crystal & space group & system & method & result \\
\hline
BaSrZrSnO$_{6}$ & No. 216 & +2% biaxial strain in the (001) plane & DFT-PBE & elastic strain energy 10.80 meV atom⁻¹; mean in-plane stress (negative in compression) 5.563 GPa \\
LiBiTe2 & R-3m & - & DFT-PBEsol & average electron effective mass 0.15 mₑ \\